Simulation summary

Within DFT-HSE06, MgSb2O6 (#65) (remark: doubtful: it includes the strain energy of another functional's geometry) is found to have an energy relative to the P42/mnm order of 76.96 meV/atom.

Al2TeO6 (#113) was studied in DFT-PBE, where its energy relative to the P42/mnm order equals 184.0 meV/atom.

Within DFT-PBE, Cr2VO6 (#65) (remark: doubtful: it includes the strain energy of another functional's geometry) is found to have an energy relative to the P42/mnm order of 1.727 meV/atom.

Within DFT-PBEsol, MgAs2O6 (#65) is found to have an energy relative to the P42/mnm order of 36.42 meV/atom.